Within r2SCAN with HSE06 band edges, Ba on Si's site in α-Si3N4 in P31c (on the 6c site with 4 N neighbours at a mean 1.74 Å, in the growth that favours it most, with chemical potentials relative to the elements of -2.52 eV for Ba and -1.6 eV for Si) (remark: not converged with the cell's size; not checked against measurements) is found to have a formation energy in the 0 charge state with the Fermi level at the valence band maximum of 7.03 eV and a formation energy in the -2 charge state with the Fermi level at the valence band maximum of 12.52 eV.

Within r2SCAN with HSE06 band edges, arsenic substituting for cadmium (AsCd) in hawleyite (cadmium sulphide) (in the growth that favours it most, with chemical potentials relative to the elements of 0 eV for As and -1.28 eV for Cd) (remark: not checked against measurements) is found to have a formation energy in the +2 charge state with the Fermi level at the valence band maximum of -0.32 eV, a formation energy in the +1 charge state with the Fermi level at the valence band maximum of 0.01 eV and a formation energy (EF = Eg/2) of 1.06 eV.

Within r2SCAN with HSE06 band edges + a polaron self-interaction correction, erbium substituting for aluminum (ErAl) in aluminum nitride (with chemical potentials relative to the elements of 0 eV for Er and 0 eV for Al) (remark: not converged with the cell's size; the guest's 4f shell is frozen; not checked against measurements) is found to have a formation energy in the +1 charge state with the Fermi level at the valence band maximum of 0.86 eV.

Within r2SCAN with HSE06 band edges, cobalt substituting for gallium (CoGa) in indium gallium zinc oxide in R3m (in the growth that favours it most, with chemical potentials relative to the elements of -2 eV for Co and -3.76 eV for Ga) (remark: not converged with the cell's size; not checked against measurements) is found to have a formation energy in the +2 charge state with the Fermi level at the valence band maximum of -0.78 eV.

Barium substituting for aluminum (BaAl) in aluminum arsenide (in the growth that favours it most, with chemical potentials relative to the elements of -2.64 eV for Ba and -1.1 eV for Al) was studied in r2SCAN with HSE06 band edges (remark: not converged with the cell's size; not checked against measurements), where its formation energy in the +1 charge state with the Fermi level at the valence band maximum equals 2.71 eV, its formation energy in the 0 charge state with the Fermi level at the valence band maximum equals 3.39 eV, its formation energy in the -1 charge state with the Fermi level at the valence band maximum equals 4.63 eV and its formation energy (EF = Eg/2) equals 3.39 eV.

Within r2SCAN with HSE06 band edges, silicon at an interstitial site (Si(i)) in tetragonal BTO (in the growth that favours it most, with chemical potentials relative to the elements of -0.39 eV for Si) (remark: the perfect host is probably unstable at 0 K; a lower state may be missing; not checked against measurements) is found to have a formation energy in the +4 charge state with the Fermi level at the valence band maximum of -7.70 eV and a formation energy (EF = Eg/2) of -1.09 eV.

Carbon substituting for selenium (CSe) in α-germanium monoselenide (in the growth that favours it most, with chemical potentials relative to the elements of 0 eV for C and -0.45 eV for Se) was studied in r2SCAN+rVV10 with HSE06 band edges (remark: not checked against measurements), where its formation energy in the 0 charge state with the Fermi level at the valence band maximum equals 3.63 eV, its formation energy in the -1 charge state with the Fermi level at the valence band maximum equals 3.90 eV, its formation energy in the -2 charge state with the Fermi level at the valence band maximum equals 4.10 eV and its formation energy (EF = Eg/2) equals 2.75 eV.

Barium at a substitutional site (BaC) in carbon in Fd-3m (with the pure elements as reservoirs) was studied in HSE06 (remark: not checked against measurements), where its formation energy in the +1 charge state with the Fermi level at the valence band maximum equals 22.62 eV.

Within r2SCAN with HSE06 band edges + a hydrogenic model with r2SCAN's band mass, fluorine substituting for oxygen (FO) in cubic STO in Pm-3m (in the growth that favours it most, with chemical potentials relative to the elements of -5.22 eV for F and -4.68 eV for O) (remark: not checked against measurements) is found to have a formation energy in the 0 charge state with the Fermi level at the valence band maximum of 0.08 eV.

Silver at an interstitial site (Ag(i)) in sapphire (aluminum oxide) (in the growth that favours it most, with chemical potentials relative to the elements of 0 eV for Ag) was studied in r2SCAN with HSE06 band edges (remark: a lower state may be missing; the defect may not keep this charge in a larger cell; an unsure finite-size correction; not checked against measurements), where its formation energy in the +5 charge state with the Fermi level at the valence band maximum equals 0.39 eV.

Silver substituting for silicon (AgSi) in ordered Ge0.25Si0.75 in P-4m2 (an ordered alloy, on the 2g site with 2 Si + 2 Ge neighbours at a mean 2.38 Å, in the growth that favours it most, with chemical potentials relative to the elements of 0 eV for Ag and 0 eV for Si) was studied in r2SCAN with HSE06 band edges (remark: not checked against measurements), where its formation energy in the 0 charge state with the Fermi level at the valence band maximum equals 2.65 eV, its formation energy in the -1 charge state with the Fermi level at the valence band maximum equals 3.30 eV and its formation energy (EF = Eg/2) equals 2.65 eV.

W on Ge's site in diamond-cubic Ge in Fd-3m (in the growth that favours it most, with chemical potentials relative to the elements of 0 eV for W and 0 eV for Ge) was studied in r2SCAN with HSE06 band edges (remark: an unsure finite-size correction; the defect may not keep this charge in a larger cell; not checked against measurements), where its formation energy in the -2 charge state with the Fermi level at the valence band maximum equals 4.99 eV, its formation energy in the -3 charge state with the Fermi level at the valence band maximum equals 6.37 eV and its formation energy in the -4 charge state with the Fermi level at the valence band maximum equals 7.22 eV.

Within HSE06, tungsten substituting for aluminum (WAl) in ordered In0.125Al0.875N in Cm (an ordered alloy, on the 4b site with 4 N neighbours at a mean 1.90 Å, with the pure elements as reservoirs) (remark: a hybrid suits this metal reservoir poorly; not checked against measurements) is found to have a formation energy in the -1 charge state with the Fermi level at the valence band maximum of 10.44 eV.

Interstitial F in 2H-WSe2 in P63/mmc (in the growth that favours it most, with chemical potentials relative to the elements of -3.09 eV for F) was studied in r2SCAN+rVV10 with HSE06 band edges + a hydrogenic model with r2SCAN's band mass (remark: a lower state may be missing; not checked against measurements), where its formation energy in the 0 charge state with the Fermi level at the valence band maximum equals 2.32 eV.

Within r2SCAN with HSE06 band edges, Mg on Zr's site in HfZrO4 in Cmmm (in the growth that favours it most, with chemical potentials relative to the elements of -4.85 eV for Mg and -9.04 eV for Zr) (remark: the host itself is unstable; the chemical potentials are unsure; not checked against measurements) is found to have a formation energy in the +1 charge state with the Fermi level at the valence band maximum of 3.13 eV, a formation energy in the -2 charge state with the Fermi level at the valence band maximum of 5.07 eV and a formation energy (EF = Eg/2) of -0.23 eV.

Bromine substituting for selenium (BrSe) in gamma-indium monoselenide (on the 3a site with 3 In neighbours at a mean 2.65 Å, in the growth that favours it most, with chemical potentials relative to the elements of -1.27 eV for Br and -1.1 eV for Se) was studied in r2SCAN+rVV10 with HSE06 band edges + a hydrogenic model with r2SCAN's band mass (remark: not checked against measurements), where its formation energy in the 0 charge state with the Fermi level at the valence band maximum equals 1.12 eV.

Mn on Hf's site in HfO2 in Pca21 (in the growth that favours it most, with chemical potentials relative to the elements of -2.88 eV for Mn and -8.03 eV for Hf) was studied in r2SCAN with HSE06 band edges (remark: a lower state may be missing; not checked against measurements), where its formation energy in the +3 charge state with the Fermi level at the valence band maximum equals 0.72 eV.

Within r2SCAN+rVV10 with HSE06 band edges, titanium at an interstitial site (Ti(i)) in 2H-tungsten disulphide in P63/mmc (in the growth that favours it most, with chemical potentials relative to the elements of -2.13 eV for Ti) (remark: a lower state may be missing; an unsure finite-size correction; not checked against measurements) is found to have a formation energy in the +4 charge state with the Fermi level at the valence band maximum of 2.88 eV.

Within r2SCAN with HSE06 band edges, magnesium at an interstitial site (Mg(i)) in monoclinic zirconium dioxide (in the growth that favours it most, with chemical potentials relative to the elements of -0.53 eV for Mg) (remark: a lower state may be missing; not checked against measurements) is found to have a formation energy in the +2 charge state with the Fermi level at the valence band maximum of -5.62 eV, a formation energy in the 0 charge state with the Fermi level at the valence band maximum of 3.94 eV and a formation energy (EF = Eg/2) of -0.41 eV.

Within r2SCAN with HSE06 band edges, carbon substituting for oxygen (CO) in wurtzite beryllia (in the growth that favours it most, with chemical potentials relative to the elements of 0 eV for C and -5.53 eV for O) (remark: not checked against measurements) is found to have a formation energy in the +1 charge state with the Fermi level at the valence band maximum of 2.14 eV, a formation energy in the 0 charge state with the Fermi level at the valence band maximum of 5.26 eV, a formation energy in the -1 charge state with the Fermi level at the valence band maximum of 9.63 eV, a formation energy in the -2 charge state with the Fermi level at the valence band maximum of 14.78 eV and a formation energy (EF = Eg/2) of 4.84 eV.

Ruthenium substituting for lithium (RuLi) in LiNbO3-type lithium tantalate (with the pure elements as reservoirs) was studied in HSE06 (remark: a hybrid suits this metal reservoir poorly; not checked against measurements), where its formation energy in the -1 charge state with the Fermi level at the valence band maximum equals 10.09 eV.

Within r2SCAN with HSE06 band edges, interstitial Ti in FeSi-type RuSi in P213 (in the growth that favours it most, with chemical potentials relative to the elements of -1.73 eV for Ti) (remark: an unsure finite-size correction; a lower state may be missing; the guest may have taken a host atom's site; not checked against measurements) is found to have a formation energy in the +2 charge state with the Fermi level at the valence band maximum of 5.23 eV and a formation energy (EF = Eg/2) of 5.97 eV.

Within r2SCAN+rVV10 with HSE06 band edges, magnesium substituting for gallium (MgGa) in gallium antimonide (in the growth that favours it most, with chemical potentials relative to the elements of -0.82 eV for Mg and -0.42 eV for Ga) (remark: an unsure finite-size correction; not checked against measurements) is found to have a formation energy in the -1 charge state with the Fermi level at the valence band maximum of 0.86 eV and a formation energy (EF = Eg/2) of 0.42 eV.

Within r2SCAN with HSE06 band edges + a polaron self-interaction correction, gallium substituting for germanium (GaGe) in tetragonal germania (in the growth that favours it most, with chemical potentials relative to the elements of -3.57 eV for Ga and -3.25 eV for Ge) (remark: not checked against measurements) is found to have a formation energy in the 0 charge state with the Fermi level at the valence band maximum of 1.82 eV.